Compound, Space group, Case, Functional, Remark, Phonon heat conductivity for 1 × 10²¹ defects per cubic centimeter at 300 K [W/m-K]
3C-silicon carbide, "F-43m, #216", "Nb substitutional on Si (Nb(Si)), +1 charge state, excluding phonon scattering by free carriers", PBEsol (partly with r2SCAN force constants) + T-matrix and Boltzmann transport, "the same calculation in r2SCAN missed its lab check on dopants that give free carriers; the defect's scattering is probably a little low; may not be converged in the phonon mesh; rough, as it's largely extrapolated to long waves; from a small supercell, whose images affect the defect strongly", 69.2